DFT results

formula; case; functional; remark; Ga 1s binding energy shift without final-state effects, relative to the Ga average in the defect-free film [eV]; defect-induced initial-state shift in the Ga 1s binding energy of the same atom [eV]
amorphous indium gallium zinc oxide with an atomic ratio of In:Ga:Zn = 1:4:1; "Ga atom (bonded to 4 O; 3.34 Å from the defect) at an O vacancy with one H 2.6 Å away (charge -1; as H on metal; the missing O was bonded to 1 In and 2 Ga; the metals nearest to the vacant site are Ga at 1.4 Å, In at 1.9 Å, Ga at 2.1 Å, Zn at 3.1 Å and Ga at 3.4 Å)"; DFT (r2SCAN); "not checked against measurements; a learned potential made the glass; metals trap two of the electrons, and in HSE06 such forms are almost never as stable as charge +1; without the cell's charged background, about 0.2 eV higher per unit of positive charge; with the core hole its sign may differ"; -0.16; -0.08
amorphous oxide of In and Ga in the atomic ratio 1:5; "Ga atom (bonded to 4 O; 3.50 Å from the defect) at interstitial H (charge -1; as H on metal; nearest metals Ga at 1.7 Å, Ga at 1.8 Å, Ga at 2.7 Å, Ga at 3.2 Å and Ga at 3.2 Å)"; DFT (r2SCAN); "not checked against measurements; a learned potential made the glass; usually not the lowest form at this charge; without the cell's charged background, about 0.2 eV higher per unit of positive charge; with the core hole its sign may differ"; 0.23; 0.04